{"formula": "Si(111) bearing one H per top Si atom, following adsorption of 6.9 H per nm²", "case": "surface unit cell of 1.15 nm²", "xc": "r²SCAN+rVV10", "remark": "a rebuilt layer, which a real surface needn't reach; from a provisional projection", "mean H-Si ICOHP (added H bonded to 1 Si) [eV]": -6.10, "mean H-Si bond order ICOBI (added H bonded to 1 Si)": 0.93}
{"formula": "Si0.5Ge0.5(100)-2×1 with one H per dimer atom, post-adsorption of 1.6 HCl/nm²", "case": "surface unit cell of 1.23 nm²", "xc": "r²SCAN+rVV10", "remark": "a rebuilt layer, which a real surface needn't reach; from a provisional projection; one random arrangement of the alloy", "mean H-Si ICOHP (added H bonded to 1 Si) [eV]": -6.01, "mean H-Si bond order ICOBI (added H bonded to 1 Si)": 0.94}
{"formula": "4H-SiC(0001), with one H on each top Si atom, after adsorbing 1.0 HF per nm²", "case": "surface unit cell of 0.98 nm²", "xc": "r²SCAN+rVV10", "remark": "a rebuilt layer, which a real surface needn't reach; from a provisional projection; on the hexagonally stacked one of this polytype's two terraces", "mean H-Si ICOHP (added H bonded to 1 Si) [eV]": -6.72, "mean H-Si bond order ICOBI (added H bonded to 1 Si)": 0.81}